At the r2SCAN+D3(BJ) level, a sheet of Cu2SO4 [Fddd] (2 layers) shows a cleavage energy of 0.58 J/m^2.

At the PET-OMat-S+D3(BJ) (machine-learned potential) level, a sheet of Ga2TeSe [P3m1] (1 layer) shows a cleavage energy of 0.31 J/m^2.

At the PET-OMat-S+D3(BJ) (machine-learned potential) level, an atomically thin sheet of Sn3S5Se [R3] (3 monolayers) shows a cleavage energy of 0.34 J/m^2.

According to r2SCAN+rVV10, a sheet of AgBP2S6 [C2] (2 layers) has a cleavage energy of 0.24 J/m^2.

At the LDA level, a sheet of SnCuO2 [P4mm] (1 layer) (remark: doubtful: it includes the strain energy of another functional's geometry) shows a cleavage energy of 0.43 J/m^2.

According to PBE+D3(BJ), an atomically thin sheet of WSSe [R3m] (number of layers: 1) has a cleavage energy of 0.59 J/m^2.

According to PBE+D3(BJ), a sheet of ZrSSe [P-3m1] (3 layers) has a cleavage energy of 0.47 J/m^2.

According to PBE+D3(BJ), an atomically thin sheet of MoSeTe [Pnma] (2 monolayers) has a cleavage energy of 0.63 J/m^2.

According to PET-OMat-S+D3(BJ) (machine-learned potential), an atomically thin sheet of GaTeCl [Pnnm] (2 monolayers) has a cleavage energy of 0.26 J/m^2.

At the PBE+D3(BJ) level, an atomically thin sheet of GaInSSe [R3m] (3 monolayers) shows a cleavage energy of 0.33 J/m^2.

According to rev-vdW-DF2, an atomically thin sheet of alpha-molybdic oxide [Pnma] (2 monolayers) has a cleavage energy of 0.28 J/m^2.

At the PBE+D3(BJ) level, a sheet of TiS2 [P-3m1] (3 layers) shows a cleavage energy of 0.56 J/m^2.

At the rev-vdW-DF2 level, a sheet of Sn2SeTe [P21/m] (1 layer) shows a cleavage energy of 0.45 J/m^2.

According to r2SCAN+D3(BJ), a sheet of delta-GaSe [P63mc] (3 layers) has a cleavage energy of 0.26 J/m^2.

According to r2SCAN+D4, an atomically thin sheet of Bi2Sb2Se3Te3 [C2/m] (2 monolayers) (remark: doubtful: it includes the strain energy of another functional's geometry) has a cleavage energy of 0.22 J/m^2.

According to optB88-vdW, an atomically thin sheet of TiHf2Se6 [C2/m] (number of layers: 1) has a cleavage energy of 0.39 J/m^2.

According to PBE+D3(BJ), a sheet of Y2C2IBr [Cm] (2 layers) has a cleavage energy of 0.27 J/m^2.

At the LDA level, an atomically thin sheet of boron nitride (BN) [Fmm2] (5 monolayers) shows a cleavage energy of 0.26 J/m^2.

According to PBE+D3(BJ), an atomically thin sheet of Zr3HfSe8 [P-3m1] (2 monolayers) has a cleavage energy of 0.46 J/m^2.

According to PBE+D3(BJ), a sheet of PtTe [R-3m] (3 layers) has a cleavage energy of 1.00 J/m^2.

According to SevenNet-l3i5+D3(BJ) (machine-learned potential), an atomically thin sheet of aluminium monoselenide (AlSe) [C2/m] (number of layers: 1) has a cleavage energy of 0.29 J/m^2.

At the vdW-DF2 level, an atomically thin sheet of WTeS [C2/m] (number of layers: 1) shows a cleavage energy of 0.31 J/m^2.

At the MACE-MPA-0+D3(BJ) (machine-learned potential) level, an atomically thin sheet of MoW2S5Se [Cm] (2 monolayers) shows a cleavage energy of 0.52 J/m^2.

According to PBE, an atomically thin sheet of SbGaSe2Te [R3m] (3 monolayers) (remark: doubtful: it includes the strain energy of another functional's geometry) has a cleavage energy of -0.02 J/m^2.